DFT results

| crystal | space group | system | method | remark | result |
|---|---|---|---|---|---|
| tetragonal ThOPo | #129 | substitutional I impurity at the Po site (I_{Po}), sublattice concentration 1/8 | DFT-r2SCAN | - | calculated largest energy gap near the Fermi level 0.792 eV; calculated electronic gap between occupied and empty levels 0.000 eV |
| tetragonal TiTaNbRu3 | #99 | - | PET-MAD-S 1.6 (machine-learned potential) | - | c44 75.38 GPa; Poisson's ratio from the Hill-averaged bulk and shear moduli 0.340; longitudinal acoustic velocity (polycrystalline average) 4.882 km/s; S-wave velocity of the polycrystalline material 2.403 km/s; Debye temperature from elastic constants 322.4 K |
| monoclinic ordered Cs0.5Rb0.5InO(010) | #8 | 5.3 Å slab | DFT-PBEsol | doubtful: the cells may differ in a second way, such as a distortion that only some of them made, so their differences needn't come from the stated change | electron affinity 2.30 eV |
| rhombohedral Ba3UAgS6 | #167 | substitutional Pa impurity at the U site (Pa_{U}), sublattice concentration 1/4 | DFT-PBEsol | - | calculated largest energy gap near the Fermi level 0.886 eV; calculated electronic gap between occupied and empty levels 0.527 eV |
| mcbirneyite (copper(II) orthovanadate) | - | substitutional Fe impurity at the Cu site (Fe_{Cu}) (5-fold site), sublattice concentration 1/6 | DFT-r2SCAN | - | total spin magnetic moment of the cell 9 μ_B; maximum local spin moment 3.890 μ_B |
| K2Cu2SiC3 | I4mm | - | v2-sregTM | - | m_e* 0.48 m_e |
| tetragonal ordered Hf0.5Zr0.5NbSn | #107 | neutral missing Hf atom (v_{Hf}), 30-atom supercell, elemental reference states | DFT-HSE06 | doubtful: it includes the strain energy of another functional's geometry | ΔE_f 3.22 eV |
| trigonal RhCoCu2Al6 | #156 | - | vdW-DF | doubtful: it includes the strain energy of another functional's geometry | ΔE_f -0.42 eV/atom |